crystal; space group; case; theory; remark; result
rhodium silicide; Pnma; Fe impurity, chemical potentials bounded by the elemental phases or spontaneous vacancy formation, competing compounds not considered; PBEsol on r2SCAN geometries; not checked against measurements; "activation energy for interstitial diffusion at equilibrium under Rh-rich conditions, referenced to the most stable site 2.60 eV; activation energy for interstitial diffusion at equilibrium under Si-rich conditions, referenced to the most stable site 4.37 eV"
titanium monosilicide; Pnma; Be impurity, chemical potentials bounded by the elemental phases or spontaneous vacancy formation, competing compounds not considered; optB86b-vdW on r2SCAN geometries; not checked against measurements; "activation energy for interstitial diffusion at equilibrium under Ti-rich conditions, referenced to the most stable site 4.77 eV; activation energy for interstitial diffusion at equilibrium under Si-rich conditions, referenced to the most stable site 3.22 eV"